Simulation summary

When the Co-P pair (Co on Cu's site and P on Cu's site) in Cu (Fm-3m) (108-site supercell, 3.59 Å apart, on lattice sites 3.57 Å apart, sharing 4 host neighbours) is calculated with r2SCAN meta-GGA, the excess relaxation volume of the pair over the two separated defects combined is 0.0 Å3, the maximum host-atom displacement is 0.03 Å, the q_Bader(Co) is 0.20 e, the minimum Co-Cu distance is 2.52 Å, the distance of the cobalt atom from its nominal lattice position is 0.03 Å and the q_Bader(P) is -0.56 e.
When the H-P pair (interstitial H and P on Mo's site) in cubic Mo (Im-3m) (108-site supercell, pair distance 2.08 Å, no shared host neighbors, H coordinated to 3 Mo) is calculated with r2SCAN meta-GGA, the excess relaxation volume of the pair over the two separated defects combined is 0.8 Å3, the maximum host-atom displacement is 0.08 Å, the q_Bader(H) is -0.44 e, the minimum H-Mo distance is 1.85 Å, the q_Bader(P) is -0.91 e and the minimum P-Mo distance is 2.49 Å.